* Co5Ir3(20-1) surface [C2/c]: DFT (r2SCAN) E_surf 2.20 J/m^2
* LiIrO3(010) surface [Cmcm]: DFT (r2SCAN) E_surf 0.57 J/m^2
* SrGa2 [P6/mmm], (10-11) surface: DFT (r2SCAN) r2SCAN molecular adsorption energy of NH3 -0.71 eV
* In3SbS6 [P21/m], neutral S vacancy (V_S): r2SCAN+rVV10 change in total cell magnetization due to one vacancy 0.00 Bohr magnetons
* PtTe2 [P-3m1]: r2SCAN+D4 area-normalized exfoliation energy 23.2 meV/Å², exfoliation energy without dispersion correction 5.97 meV/Å²
* MnNb2O6 [Pbcn]: r2SCAN+rVV10 magnetization M 0.00 μB per atom
* In2SbSe [P4/mmm], (001) surface: DFT (r2SCAN) E_surf 0.36 J/m^2
* Y3C2 [P-3m1]: r2SCAN+D4 area-normalized exfoliation energy 84.1 meV/Å², exfoliation energy without dispersion correction 76.51 meV/Å²
* beta-sodium metagallate(100) surface: DFT (r2SCAN) (remark: with the H2O split) Ead of H2O on a metal(loid) cation -2.33 eV, adsorption energy difference (CO minus H2O) at a metal or metalloid cation site 2.01 eV
* calcium difluoride (CaF2) [Fm-3m]: DD-RSH-CAM computed DD-RSH-CAM direct–fundamental gap difference Eg,dir − Eg 0.27 eV
* TaTeS [P21/m]: DFT (r2SCAN) formation energy -0.79 eV atom⁻¹
* 211 MAX phase chromium aluminium carbide(10-12) surface: DFT (r2SCAN) E_surf 2.07 J/m^2